DFT results

In8SbAs7 (F-43m) / r²SCAN+rVV10 / elastic constant C11: 80.9 GPa / elastic constant C12: 45.9 GPa / elastic constant C44: 36.6 GPa
perovskite strontium cerate / r²SCAN / elastic constant C44: 49.3 GPa / elastic constant C55: 54.4 GPa / elastic constant C66: 57.8 GPa
trigonal Nb-Mo-Fe compound NbMo₃Fe₈ (P3m1, No. 156) / r²SCAN / elastic constant C11: 351 GPa / elastic constant C12: 126 GPa / elastic constant C13: 119 GPa / elastic constant C33: 358 GPa / elastic constant C44: 98.7 GPa / elastic constant C14: 1.8 GPa
AuCu3-type YIn₃ (Pm3̄m, No. 221) / r²SCAN / elastic constant C11: 92.9 GPa / elastic constant C12: 44.5 GPa / elastic constant C44: 26.9 GPa